When the recoil ejection of Si from the surface of Si(100)-(2×1) with one OH and one H on each dimer, all OH on the same side of the dimer row (kick along the outward normal to Si, 4 Si-Si bonds to the surface, 3.26 Å below the highest atom, 1.18 nm² cell at 0 K) is calculated with r²SCAN molecular dynamics (remark: this method missed its lab check on differences between elements' cohesive energies; it probably has to squeeze past another atom; a weaker kick sends it skimming sideways, and might free it in the end; from the kinematics of one elastic head-on hit from behind, so not a sputtering threshold), the incident He ion energy Ei at which T_max reaches the recoil threshold is 30.9 eV, the incident Ne ion energy Ei at which T_max reaches the recoil threshold is 13.9 eV, the incident Ar ion energy Ei at which T_max reaches the recoil threshold is 13.9 eV, the incident Kr ion energy Ei at which T_max reaches the recoil threshold is 18.0 eV, the incident Xe ion energy Ei at which T_max reaches the recoil threshold is 23.3 eV and the min. e-beam energy for threshold recoil is 151 keV.

We ran r²SCAN molecular dynamics on the recoil ejection of Cl from the surface of (100) surface of molybdenum, initially bare, with 7.6 chlorine atoms added per square nanometer (Cl recoil perpendicular to and away from the surface, outermost site, 2 Cl–Mo surface bonds, cell area 0.79 nm², 0 K) (remark: this method missed its lab check on differences between elements' cohesive energies; from the kinematics of one elastic head-on hit from behind, so not a sputtering threshold) and found that its incident He ion energy Ei at which T_max reaches the recoil threshold is 12.4 eV, its incident Ne ion energy Ei at which T_max reaches the recoil threshold is 4.89 eV, its incident Ar ion energy Ei at which T_max reaches the recoil threshold is 4.53 eV, its incident Kr ion energy Ei at which T_max reaches the recoil threshold is 5.41 eV, its incident Xe ion energy Ei at which T_max reaches the recoil threshold is 6.75 eV and its min. e-beam energy for threshold recoil is 68.4 keV.